triclinic Na$_{5}$Mn$_{4}$O$_{10}$ (space group P1), metal: Na, role: cathode; r²SCAN+U; V$_{avg}$ (vs. Na, lower cutoff 1.5 V): 2.30 V; specific capacity Q for Na at potentials ≥ 1.5 V: 54 mAh/g; ΔV/V$_{0}$ after Na uptake to a lower cutoff of 1.5 V: 6 %